Calculated properties

| Compound | Symmetry | Case | Theory | Result |
|---|---|---|---|---|
| Hf2N4NbZr | Cmmm | F substitutional on N (next to 4 Hf, 1 Nb and 1 Zr), 1 in 16 | PBEsol | substitution energy 0.9 eV |
| MnFeAlGaF10 | Cm | - | PBEsol | magnetic moment 0.6 μB/atom |